Calculated properties

Ca5SnS6 [C2/m]; DFT-r2SCAN; u_rms(Ca) along a at 298 K: 0.094 Å; r.m.s. amplitude of vibration of calcium parallel to the b axis at 298 K: 0.094 Å; rms vibrational amplitude of calcium in the c direction at 298 K: 0.095 Å; u_rms(Sn) along a at 298 K: 0.106 Å; r.m.s. amplitude of vibration of tin parallel to the b axis at 298 K: 0.108 Å; rms vibrational amplitude of tin in the c direction at 298 K: 0.106 Å
ZnSnTeO6 [P321]; DFT-r2SCAN; rms vibrational amplitude of oxygen in the c direction at 298 K: 0.080 Å; root-mean-square displacement of oxygen perpendicular to the c axis at 298 K: 0.075 Å
La2ZnNiO6 [R-3]; r2SCAN+U; rms vibrational amplitude of lanthanum in the c direction at 298 K: 0.072 Å; root-mean-square displacement of lanthanum perpendicular to the c axis at 298 K: 0.074 Å; rms vibrational amplitude of zinc in the c direction at 298 K: 0.067 Å; root-mean-square displacement of zinc perpendicular to the c axis at 298 K: 0.067 Å; rms vibrational amplitude of nickel in the c direction at 298 K: 0.054 Å; root-mean-square displacement of nickel perpendicular to the c axis at 298 K: 0.054 Å
Cu2Sc2O5 [Pna2_1]; DFT-r2SCAN; u_rms(O) along a at 298 K: 0.072 Å; r.m.s. amplitude of vibration of oxygen parallel to the b axis at 298 K: 0.080 Å; rms vibrational amplitude of oxygen in the c direction at 298 K: 0.072 Å
K2B2S7 [C2/c]; DFT-r2SCAN; u_rms(S) along a at 298 K: 0.143 Å; r.m.s. amplitude of vibration of sulfur parallel to the b axis at 298 K: 0.145 Å; rms vibrational amplitude of sulfur in the c direction at 298 K: 0.146 Å
Ba6SrZr(BO3)6 [R-3]; DFT-r2SCAN; rms vibrational amplitude of barium in the c direction at 298 K: 0.095 Å; root-mean-square displacement of barium perpendicular to the c axis at 298 K: 0.094 Å; rms vibrational amplitude of strontium in the c direction at 298 K: 0.084 Å; root-mean-square displacement of strontium perpendicular to the c axis at 298 K: 0.090 Å; rms vibrational amplitude of zirconium in the c direction at 298 K: 0.065 Å; root-mean-square displacement of zirconium perpendicular to the c axis at 298 K: 0.074 Å
K2TcI6 [P21/c]; r2SCAN+rVV10; u_rms(K) along a at 298 K: 0.228 Å; r.m.s. amplitude of vibration of potassium parallel to the b axis at 298 K: 0.220 Å; rms vibrational amplitude of potassium in the c direction at 298 K: 0.214 Å; u_rms(Tc) along a at 298 K: 0.150 Å; r.m.s. amplitude of vibration of technetium parallel to the b axis at 298 K: 0.153 Å; rms vibrational amplitude of technetium in the c direction at 298 K: 0.150 Å
BaAgSb [P6_3/mmc]; r2SCAN+rVV10; rms vibrational amplitude of barium in the c direction at 298 K: 0.102 Å; root-mean-square displacement of barium perpendicular to the c axis at 298 K: 0.105 Å; rms vibrational amplitude of silver in the c direction at 298 K: 0.139 Å; root-mean-square displacement of silver perpendicular to the c axis at 298 K: 0.104 Å; rms vibrational amplitude of antimony in the c direction at 298 K: 0.125 Å; root-mean-square displacement of antimony perpendicular to the c axis at 298 K: 0.086 Å
CdBeS2 [Pmc21]; DFT-r2SCAN; u_rms(Cd) along a at 298 K: 0.112 Å; r.m.s. amplitude of vibration of cadmium parallel to the b axis at 298 K: 0.104 Å; rms vibrational amplitude of cadmium in the c direction at 298 K: 0.107 Å; u_rms(Be) along a at 298 K: 0.106 Å; r.m.s. amplitude of vibration of beryllium parallel to the b axis at 298 K: 0.098 Å; rms vibrational amplitude of beryllium in the c direction at 298 K: 0.097 Å
Ca5MgSe6 [C2/m]; r2SCAN+rVV10; u_rms(Ca) along a at 298 K: 0.095 Å; r.m.s. amplitude of vibration of calcium parallel to the b axis at 298 K: 0.095 Å; rms vibrational amplitude of calcium in the c direction at 298 K: 0.095 Å; u_rms(Mg) along a at 298 K: 0.120 Å; r.m.s. amplitude of vibration of magnesium parallel to the b axis at 298 K: 0.120 Å; rms vibrational amplitude of magnesium in the c direction at 298 K: 0.120 Å
CaAl2SiO6 [Cc]; DFT-r2SCAN; u_rms(Si) along a at 298 K: 0.055 Å; r.m.s. amplitude of vibration of silicon parallel to the b axis at 298 K: 0.058 Å; rms vibrational amplitude of silicon in the c direction at 298 K: 0.057 Å; u_rms(O) along a at 298 K: 0.072 Å; r.m.s. amplitude of vibration of oxygen parallel to the b axis at 298 K: 0.073 Å; rms vibrational amplitude of oxygen in the c direction at 298 K: 0.072 Å
Zn2WO4 [C2/c]; r2SCAN+U; u_rms(Zn) along a at 298 K: 0.120 Å; r.m.s. amplitude of vibration of zinc parallel to the b axis at 298 K: 0.126 Å; rms vibrational amplitude of zinc in the c direction at 298 K: 0.123 Å; u_rms(W) along a at 298 K: 0.073 Å; r.m.s. amplitude of vibration of tungsten parallel to the b axis at 298 K: 0.066 Å; rms vibrational amplitude of tungsten in the c direction at 298 K: 0.060 Å
Mg3VO4 [Cmmm]; r2SCAN+U; u_rms(O) along a at 298 K: 0.063 Å; r.m.s. amplitude of vibration of oxygen parallel to the b axis at 298 K: 0.064 Å; rms vibrational amplitude of oxygen in the c direction at 298 K: 0.063 Å
Rb2FeF5 [Pnma]; r2SCAN+U; u_rms(F) along a at 298 K: 0.141 Å; r.m.s. amplitude of vibration of fluorine parallel to the b axis at 298 K: 0.129 Å; rms vibrational amplitude of fluorine in the c direction at 298 K: 0.137 Å
YWN3 [Cmcm]; DFT-r2SCAN; u_rms(Y) along a at 298 K: 0.058 Å; r.m.s. amplitude of vibration of yttrium parallel to the b axis at 298 K: 0.076 Å; rms vibrational amplitude of yttrium in the c direction at 298 K: 0.069 Å; u_rms(W) along a at 298 K: 0.051 Å; r.m.s. amplitude of vibration of tungsten parallel to the b axis at 298 K: 0.068 Å; rms vibrational amplitude of tungsten in the c direction at 298 K: 0.055 Å
BaYAgO3 [P2_1/m]; DFT-r2SCAN; u_rms(Y) along a at 298 K: 0.091 Å; r.m.s. amplitude of vibration of yttrium parallel to the b axis at 298 K: 0.079 Å; rms vibrational amplitude of yttrium in the c direction at 298 K: 0.081 Å; u_rms(O) along a at 298 K: 0.111 Å; r.m.s. amplitude of vibration of oxygen parallel to the b axis at 298 K: 0.097 Å; rms vibrational amplitude of oxygen in the c direction at 298 K: 0.096 Å
Sr5CaSe6 [C2/m]; r2SCAN+rVV10; u_rms(Sr) along a at 298 K: 0.096 Å; r.m.s. amplitude of vibration of strontium parallel to the b axis at 298 K: 0.096 Å; rms vibrational amplitude of strontium in the c direction at 298 K: 0.096 Å; u_rms(Ca) along a at 298 K: 0.103 Å; r.m.s. amplitude of vibration of calcium parallel to the b axis at 298 K: 0.102 Å; rms vibrational amplitude of calcium in the c direction at 298 K: 0.103 Å
C10H6CoN6NaO8 [P-1]; r2SCAN+rVV10; u_rms(N) along a at 298 K: 0.140 Å; r.m.s. amplitude of vibration of nitrogen parallel to the b axis at 298 K: 0.135 Å; rms vibrational amplitude of nitrogen in the c direction at 298 K: 0.130 Å; u_rms(H) along a at 298 K: 0.190 Å; r.m.s. amplitude of vibration of hydrogen parallel to the b axis at 298 K: 0.223 Å; rms vibrational amplitude of hydrogen in the c direction at 298 K: 0.206 Å
NaBaP3O6N3H3 [C2/m]; DFT-r2SCAN; u_rms(P) along a at 298 K: 0.092 Å; r.m.s. amplitude of vibration of phosphorus parallel to the b axis at 298 K: 0.097 Å; rms vibrational amplitude of phosphorus in the c direction at 298 K: 0.091 Å; u_rms(O) along a at 298 K: 0.117 Å; r.m.s. amplitude of vibration of oxygen parallel to the b axis at 298 K: 0.126 Å; rms vibrational amplitude of oxygen in the c direction at 298 K: 0.121 Å
BaAl2Te2Se2 [Cccm]; r2SCAN+rVV10; u_rms(Ba) along a at 298 K: 0.160 Å; r.m.s. amplitude of vibration of barium parallel to the b axis at 298 K: 0.132 Å; rms vibrational amplitude of barium in the c direction at 298 K: 0.114 Å; u_rms(Al) along a at 298 K: 0.096 Å; r.m.s. amplitude of vibration of aluminum parallel to the b axis at 298 K: 0.120 Å; rms vibrational amplitude of aluminum in the c direction at 298 K: 0.127 Å
Ta3SBr7 [Cm]; r2SCAN+rVV10; u_rms(Br) along a at 298 K: 0.097 Å; r.m.s. amplitude of vibration of bromine parallel to the b axis at 298 K: 0.097 Å; rms vibrational amplitude of bromine in the c direction at 298 K: 0.107 Å
Zn2Mn3O8 [P6_3mc]; r2SCAN+U; rms vibrational amplitude of zinc in the c direction at 298 K: 0.076 Å; root-mean-square displacement of zinc perpendicular to the c axis at 298 K: 0.071 Å; rms vibrational amplitude of manganese in the c direction at 298 K: 0.066 Å; root-mean-square displacement of manganese perpendicular to the c axis at 298 K: 0.053 Å; rms vibrational amplitude of oxygen in the c direction at 298 K: 0.077 Å; root-mean-square displacement of oxygen perpendicular to the c axis at 298 K: 0.068 Å
Pb2CdI6 [P-31m]; r2SCAN+rVV10; rms vibrational amplitude of lead in the c direction at 298 K: 0.205 Å; root-mean-square displacement of lead perpendicular to the c axis at 298 K: 0.153 Å; rms vibrational amplitude of cadmium in the c direction at 298 K: 0.201 Å; root-mean-square displacement of cadmium perpendicular to the c axis at 298 K: 0.171 Å; rms vibrational amplitude of iodine in the c direction at 298 K: 0.168 Å; root-mean-square displacement of iodine perpendicular to the c axis at 298 K: 0.169 Å
Cs2ZnH4 [Pnma]; DFT-r2SCAN; u_rms(Cs) along a at 298 K: 0.171 Å; r.m.s. amplitude of vibration of cesium parallel to the b axis at 298 K: 0.162 Å; rms vibrational amplitude of cesium in the c direction at 298 K: 0.163 Å; u_rms(Zn) along a at 298 K: 0.151 Å; r.m.s. amplitude of vibration of zinc parallel to the b axis at 298 K: 0.142 Å; rms vibrational amplitude of zinc in the c direction at 298 K: 0.142 Å
GdNbO4 [C2/c]; DFT-r2SCAN; u_rms(Gd) along a at 298 K: 0.068 Å; r.m.s. amplitude of vibration of gadolinium parallel to the b axis at 298 K: 0.066 Å; rms vibrational amplitude of gadolinium in the c direction at 298 K: 0.069 Å; u_rms(Nb) along a at 298 K: 0.066 Å; r.m.s. amplitude of vibration of niobium parallel to the b axis at 298 K: 0.071 Å; rms vibrational amplitude of niobium in the c direction at 298 K: 0.060 Å
InGa3O6 [P-1]; DFT-r2SCAN; u_rms(In) along a at 298 K: 0.057 Å; r.m.s. amplitude of vibration of indium parallel to the b axis at 298 K: 0.068 Å; rms vibrational amplitude of indium in the c direction at 298 K: 0.070 Å; u_rms(Ga) along a at 298 K: 0.062 Å; r.m.s. amplitude of vibration of gallium parallel to the b axis at 298 K: 0.070 Å; rms vibrational amplitude of gallium in the c direction at 298 K: 0.064 Å
Ba2YScS5 [Cmc2_1]; r2SCAN+rVV10; u_rms(Ba) along a at 298 K: 0.094 Å; r.m.s. amplitude of vibration of barium parallel to the b axis at 298 K: 0.092 Å; rms vibrational amplitude of barium in the c direction at 298 K: 0.108 Å; u_rms(Y) along a at 298 K: 0.085 Å; r.m.s. amplitude of vibration of yttrium parallel to the b axis at 298 K: 0.082 Å; rms vibrational amplitude of yttrium in the c direction at 298 K: 0.092 Å
InGeTe3 [P-31m]; r2SCAN+rVV10; rms vibrational amplitude of indium in the c direction at 298 K: 0.173 Å; root-mean-square displacement of indium perpendicular to the c axis at 298 K: 0.121 Å; rms vibrational amplitude of germanium in the c direction at 298 K: 0.144 Å; root-mean-square displacement of germanium perpendicular to the c axis at 298 K: 0.103 Å; rms vibrational amplitude of tellurium in the c direction at 298 K: 0.141 Å; root-mean-square displacement of tellurium perpendicular to the c axis at 298 K: 0.116 Å
SrZnO2 [Pnma]; DFT-r2SCAN; u_rms(Sr) along a at 298 K: 0.090 Å; r.m.s. amplitude of vibration of strontium parallel to the b axis at 298 K: 0.069 Å; rms vibrational amplitude of strontium in the c direction at 298 K: 0.076 Å; u_rms(Zn) along a at 298 K: 0.081 Å; r.m.s. amplitude of vibration of zinc parallel to the b axis at 298 K: 0.078 Å; rms vibrational amplitude of zinc in the c direction at 298 K: 0.073 Å
AuCrTe4 [P2/m]; r2SCAN+rVV10; u_rms(Te) along a at 298 K: 0.105 Å; r.m.s. amplitude of vibration of tellurium parallel to the b axis at 298 K: 0.096 Å; rms vibrational amplitude of tellurium in the c direction at 298 K: 0.107 Å
Sr4MnTiO8 [Cmmm]; r2SCAN+U; u_rms(Ti) along a at 298 K: 0.056 Å; r.m.s. amplitude of vibration of titanium parallel to the b axis at 298 K: 0.066 Å; rms vibrational amplitude of titanium in the c direction at 298 K: 0.057 Å; u_rms(O) along a at 298 K: 0.081 Å; r.m.s. amplitude of vibration of oxygen parallel to the b axis at 298 K: 0.078 Å; rms vibrational amplitude of oxygen in the c direction at 298 K: 0.081 Å
MgGa2O4 [P4_122]; DFT-r2SCAN; rms vibrational amplitude of magnesium in the c direction at 298 K: 0.066 Å; root-mean-square displacement of magnesium perpendicular to the c axis at 298 K: 0.065 Å; rms vibrational amplitude of gallium in the c direction at 298 K: 0.058 Å; root-mean-square displacement of gallium perpendicular to the c axis at 298 K: 0.058 Å; rms vibrational amplitude of oxygen in the c direction at 298 K: 0.065 Å; root-mean-square displacement of oxygen perpendicular to the c axis at 298 K: 0.065 Å